Relaxed structures from a DFT study of N on P's site next to interstitial H in InP (F-43m)

They can include metastable forms, forms that only their symmetry keeps from distorting, and reference structures, such as a clean host or a free molecule. Many lattices were held, and may come from another functional. Learned potentials proposed many of the starting structures, and made any amorphous part.

A supercell with the defect (1 H, 32 In, 1 N and 31 P atoms, charge +1), relaxed in r2SCAN:
65
Lattice="0 0 11.8134 0 11.8135 0 -11.8135 0 0" pbc="T T T"
In -5.896 0.02 0
In -8.851 2.954 0.045
In -2.965 8.877 0.035
In -2.897 3.009 0.197
H -1.114 4.762 1.144
P -10.405 1.534 1.491
P -4.432 1.471 1.519
P -7.356 4.428 1.479
P -4.363 7.311 1.492
P -10.29 7.424 1.504
P -7.358 10.357 1.503
P -1.474 10.355 1.473
N -1.716 4.174 1.733
In -0.189 3 2.908
In -2.897 5.709 2.898
In -5.884 8.814 2.949
In -8.905 0.021 2.952
In -5.936 2.926 2.981
In -8.851 5.862 2.953
In -0.043 8.869 2.953
In -2.978 11.781 2.975
P -7.414 1.46 4.447
P -1.522 1.47 4.437
P -10.405 4.416 4.373
P -4.433 4.388 4.435
P -1.485 7.308 4.369
P -7.394 7.366 4.421
P -10.356 10.327 4.424
P -4.443 10.305 4.443
In -0.003 0.017 5.892
In -2.98 2.931 5.938
In -8.905 2.955 5.886
In -11.805 5.916 5.894
In -5.897 5.907 5.887
In -2.951 8.816 5.879
In -8.856 8.869 5.892
In -5.915 11.807 5.913
P -10.355 1.484 7.394
P -4.443 1.463 7.415
P -7.358 4.403 7.363
P -1.476 4.432 7.365
P -10.33 7.387 7.376
P -4.426 7.369 7.387
P -7.387 10.333 7.387
P -1.507 10.361 7.36
In -8.804 5.917 8.805
In -2.964 5.872 8.844
In -11.805 8.922 8.8
In -8.855 0.016 8.851
In -2.951 0.027 8.904
In -5.882 2.958 8.906
In -0.044 2.954 8.851
In -5.895 8.869 8.851
P -10.291 4.402 10.297
P -7.369 7.386 10.334
P -1.514 7.436 10.285
P -10.33 10.347 10.332
P -7.393 1.487 10.354
P -1.487 1.539 10.411
P -4.363 4.415 10.41
P -4.426 10.334 10.351
In -11.45 6.287 11.434
In -11.805 0.016 11.803
In -5.887 5.916 11.805
In -8.804 8.917 11.802

A supercell with the defect (1 H, 32 In, 1 N and 31 P atoms, charge +1), relaxed in HSE06:
65
Lattice="0 0 11.8134 0 11.8135 0 -11.8135 0 0" pbc="T T T"
In -5.896 0.019 0
In -8.852 2.955 0.045
In -2.962 8.876 0.036
In -2.902 3.005 0.206
H -1.127 4.754 1.153
P -10.408 1.537 1.492
P -4.436 1.468 1.523
P -7.356 4.428 1.479
P -4.362 7.31 1.492
P -10.285 7.428 1.499
P -7.357 10.358 1.504
P -1.474 10.355 1.474
N -1.726 4.167 1.74
In -0.198 2.996 2.911
In -2.902 5.703 2.902
In -5.882 8.813 2.949
In -8.906 0.021 2.952
In -5.939 2.924 2.983
In -8.851 5.862 2.952
In -0.041 8.868 2.952
In -2.979 11.779 2.977
P -7.415 1.459 4.448
P -1.525 1.467 4.44
P -10.407 4.415 4.37
P -4.435 4.385 4.438
P -1.487 7.307 4.365
P -7.394 7.366 4.42
P -10.357 10.327 4.423
P -4.443 10.304 4.444
In -0.003 0.015 5.894
In -2.98 2.929 5.941
In -8.905 2.956 5.886
In -11.805 5.916 5.89
In -5.896 5.907 5.887
In -2.949 8.815 5.879
In -8.855 8.869 5.89
In -5.915 11.805 5.915
P -10.356 1.485 7.394
P -4.444 1.462 7.416
P -7.356 4.403 7.362
P -1.475 4.433 7.364
P -10.331 7.388 7.372
P -4.425 7.369 7.386
P -7.388 10.333 7.388
P -1.508 10.362 7.359
In -8.798 5.921 8.798
In -2.962 5.87 8.844
In -11.803 8.925 8.796
In -8.854 0.017 8.852
In -2.949 0.028 8.906
In -5.882 2.958 8.907
In -0.041 2.956 8.853
In -5.893 8.869 8.851
P -10.285 4.408 10.291
P -7.368 7.388 10.332
P -1.511 7.44 10.281
P -10.33 10.349 10.332
P -7.393 1.487 10.355
P -1.488 1.542 10.413
P -4.362 4.415 10.411
P -4.425 10.334 10.352
In -11.434 6.302 11.418
In -11.805 0.018 11.804
In -5.887 5.916 11.804
In -8.799 8.921 11.8

A supercell with the defect (1 H, 32 In, 1 N and 31 P atoms, charge +1), relaxed in PBEsol:
65
Lattice="0 0 11.8134 0 11.8135 0 -11.8135 0 0" pbc="T T T"
In -5.897 0.02 0
In -8.85 2.955 0.048
In -2.964 8.877 0.036
In -2.9 3.006 0.205
H -1.111 4.763 1.143
P -10.407 1.536 1.493
P -4.436 1.468 1.522
P -7.353 4.429 1.479
P -4.363 7.311 1.493
P -10.286 7.428 1.505
P -7.358 10.358 1.503
P -1.474 10.357 1.473
N -1.72 4.169 1.738
In -0.197 2.996 2.912
In -2.901 5.701 2.9
In -5.882 8.814 2.948
In -8.906 0.02 2.951
In -5.938 2.924 2.984
In -8.851 5.861 2.953
In -0.044 8.868 2.952
In -2.979 11.78 2.976
P -7.416 1.458 4.448
P -1.525 1.465 4.441
P -10.406 4.415 4.371
P -4.435 4.385 4.44
P -1.488 7.306 4.366
P -7.394 7.367 4.42
P -10.357 10.327 4.423
P -4.443 10.305 4.444
In -0.002 0.013 5.895
In -2.978 2.93 5.941
In -8.905 2.956 5.886
In -11.803 5.918 5.889
In -5.897 5.908 5.887
In -2.949 8.814 5.878
In -8.855 8.87 5.89
In -5.915 11.807 5.914
P -10.356 1.485 7.394
P -4.443 1.462 7.416
P -7.358 4.403 7.363
P -1.474 4.434 7.363
P -10.329 7.388 7.372
P -4.426 7.37 7.385
P -7.387 10.334 7.387
P -1.509 10.36 7.36
In -8.804 5.92 8.804
In -2.964 5.87 8.842
In -11.8 8.921 8.799
In -8.854 0.017 8.851
In -2.949 0.029 8.906
In -5.882 2.958 8.907
In -0.044 2.955 8.852
In -5.894 8.87 8.851
P -10.285 4.401 10.294
P -7.368 7.388 10.332
P -1.517 7.441 10.279
P -10.329 10.349 10.332
P -7.394 1.487 10.355
P -1.488 1.541 10.413
P -4.362 4.414 10.41
P -4.426 10.335 10.35
In -11.444 6.294 11.426
In -11.804 0.018 11.803
In -5.886 5.917 11.803
In -8.804 8.916 11.799

A supercell with the defect (1 H, 32 In, 1 N and 31 P atoms, charge +1), relaxed in RPBE:
65
Lattice="0 0 11.8134 0 11.8135 0 -11.8135 0 0" pbc="T T T"
In -8.849 2.952 0.05
In -2.967 8.879 0.04
In -2.896 3.01 0.191
H -1.097 4.78 1.126
P -10.405 1.533 1.493
P -4.431 1.472 1.517
P -7.351 4.428 1.479
P -4.364 7.311 1.495
P -10.29 7.422 1.512
P -7.355 10.359 1.507
P -1.474 10.358 1.473
N -1.701 4.189 1.718
In -0.184 3.001 2.907
In -2.895 5.716 2.898
In -5.884 8.812 2.949
In -8.906 0.019 2.951
In -5.936 2.924 2.983
In -8.85 5.857 2.954
In -0.046 8.869 2.954
In -2.979 11.781 2.976
P -7.415 1.458 4.448
P -1.522 1.471 4.436
P -10.405 4.414 4.375
P -4.432 4.39 4.435
P -1.487 7.309 4.371
P -7.397 7.367 4.421
P -10.358 10.326 4.424
P -4.444 10.304 4.445
In -0.003 0.018 5.892
In -2.98 2.932 5.939
In -8.905 2.956 5.887
In -11.8 5.92 5.895
In -5.897 5.909 5.885
In -2.949 8.815 5.879
In -8.859 8.869 5.892
In -5.915 11.806 5.915
P -10.357 1.485 7.395
P -4.444 1.462 7.416
P -7.355 4.4 7.361
P -1.474 4.434 7.363
P -10.33 7.387 7.38
P -4.426 7.37 7.387
P -7.389 10.332 7.388
P -1.51 10.362 7.358
In -8.804 5.911 8.806
In -2.967 5.867 8.842
In 0.001 8.918 8.802
In -8.859 0.014 8.851
In -2.949 0.027 8.905
In -5.883 2.957 8.908
In -0.046 2.954 8.852
In -5.896 8.868 8.852
P -10.289 4.395 10.298
P -7.372 7.386 10.334
P -1.526 7.435 10.286
P -10.331 10.341 10.334
P -7.397 1.485 10.353
P -1.488 1.538 10.411
P -4.365 4.412 10.408
P -4.426 10.333 10.35
In -11.454 6.284 11.436
In -11.801 0.015 11.8
In -5.896 0.021 11.811
In -5.888 5.919 11.802
In -8.804 8.915 11.809
